First-principles data

Within r²SCAN+SOC, tinaksite (K2NaCa2TiSi7O19(OH)) is found to have a valence spin splitting of 0.00 meV, a valence spin splitting coefficient α of 0.00 eV Å, a conduction spin splitting of 0.00 meV and a conduction spin splitting coefficient α of 0.00 eV Å.